F_O defect in a-In-Ga-Zn-O with a cation ratio of In:Ga:Zn = 3:2:1, O site originally coordinated by two Ga at 1.86 and 1.95 Å and one In at 2.15 Å / r2SCAN (remark: a learned potential made the glass; not checked against measurements; one site in one model; a lower form exists; includes a lasting rearrangement of the glass) / Fermi level, counted upwards from the conduction band minimum, at which the ion takes two electrons and parts into a neutral O vacancy and a distant ion (charge +1) 1.05 eV
4H-SiC (space group P63mc), S on C's site next to interstitial O, 4H polytype, charge +1, spin 1/2, on the quasi-cubic site of C, about C1 symmetry, nucleus: C with 4 Si at 1.86 to 1.90 Å, 2.73 Å from the atom with the most spin / HSE06 (remark: this charge is never the stable one) / isotropic ¹³C hyperfine coupling constant 31.2 MHz / ¹³C anisotropic hyperfine parameter b (A∥ = a + 2b) 5.69 MHz / spin density integrated over the atom's Voronoi cell 0.054 electrons / s contribution to the site's PAW-sphere spin magnetisation 0.005 electrons / p contribution to the site's PAW-sphere spin magnetisation 0.029 electrons
α-quartz silica, substitutional S on the O site paired with substitutional Hf on the Si site, charge +3, spin 1/2, about C1 symmetry, nucleus: O with 1 Si at 1.66 Å and 1 Hf at 1.89 Å, 2.93 Å from the atom with the most spin / PBEsol on HSE06 geometries / isotropic hyperfine parameter a for ¹⁷O -6.39 MHz / anisotropic part b of the ¹⁷O hyperfine interaction (A∥ = a_iso + 2b) -2.81 MHz / ¹⁷O C_Q -2.74 MHz / spin density integrated over the atom's Voronoi cell 0.024 electrons
HfO2 (space group Pca21), C on O's site next to Si on Hf's site, charge -1, spin 1/2, on the O site with 4 Hf at a mean 2.18 Å, about C1 symmetry, nucleus: O with 4 Hf at 2.11 to 2.29 Å, 2.75 Å from the atom with the most spin / HSE06 (remark: this charge is never the stable one; the electron may be partly the host's own) / isotropic hyperfine parameter a for ¹⁷O -13.2 MHz / anisotropic part b of the ¹⁷O hyperfine interaction (A∥ = a_iso + 2b) -4.60 MHz / spin density integrated over the atom's Voronoi cell 0.034 electrons / s contribution to the site's PAW-sphere spin magnetisation 0.002 electrons / p contribution to the site's PAW-sphere spin magnetisation 0.020 electrons